1. Zn diffusion along the (21-31) twin boundary in hcp Ru: GGA-PBEsol (remark: the same calculation in r2SCAN missed its lab check) migration barrier of the Zn_Ru–V_Ru complex in the [-12-1-3] direction 1.95 eV, migration barrier of the pair of substitutional Zn and a vacancy on Ru sites (in the plane, perpendicular to [-12-1-3]) 1.95 eV, Zn interstitial(cy) migration barrier along [-12-1-3] 1.42 eV, migration barrier of the Zn interstitial or interstitialcy (in the plane, perpendicular to [-12-1-3]) 1.93 eV